## As<sub>2</sub>Te<sub>3</sub>, free-standing 2D crystal
PBE+D3(BJ) results
E<sub>vac</sub> − E<sub>CBM</sub>: 4.02 eV